| Compound | Space group | Case | Theory | Remark | Result |
|---|---|---|---|---|---|
| a free-standing (111) film of 6 cation layers cut from monoclinic (P21/c) HfO2 | - | bare | one-shot HSE06 on r2SCAN+rVV10 orbitals and geometries | not checked against measurements | surface energy (mean of both faces) 1.35 J m-2; energy measured from that of the bulk P21/c monoclinic structure 341.9 meV per cation |
| hexagonal Ba3CrN3 | P63/m, #176 | r2SCAN lattice parameters and atomic positions | GGA-PBEsol | the structure isn't fully relaxed | ballistic-limit conductance per cross-sectional area, current crossing the (0001) plane 0.129 ×10¹⁵ S/m²; ballistic-limit conductance per cross-sectional area, current crossing the (10-10) plane 0.0169 ×10¹⁵ S/m²; ballistic-limit conductance per cross-sectional area, current crossing the (11-20) plane 0.0168 ×10¹⁵ S/m²; ballistic-limit conductance per cross-sectional area, current crossing the (10-11) plane 0.103 ×10¹⁵ S/m² |
| dehydrated a-SiO2 (strained, exposed Si sites, 1.4 free OH nm⁻²) | - | C atom (in C3H7Cl2Si; bonded to 2 H and 2 C) of reacted Si(nPr)Cl3 (split into C3H7Cl2Si (on O) and Cl (on Si)), coverage 0.69 × 10¹⁴ cm⁻² | PBEsol ΔSCF on r2SCAN+rVV10 geometries | its lab check passed, but had no case like this; one small patch, and a learned potential made the glass; the surface is metastable, as it has a lower form; other products may be lower | C 1s XPS peak position on a binding-energy scale zeroed at the adsorbate-free surface's vacuum level and calibrated with one measured line 290.65 eV |
| diamond-cubic Ge | Fd-3m | vacancy of Ge next to interstitial F, net spin 2 μB at charge -1 and 1 μB at charge -2 | DD-r2SCAN | the spin is unsure; the carrier changes its orbital on the way; one vibration describes it poorly; such barriers missed their lab check, and real ones can be far lower | Marcus barrier for conduction-band electron capture by the -1 charge state 0.00 eV; Marcus-theory energy barrier to hole capture, initial charge -2 0.29 eV |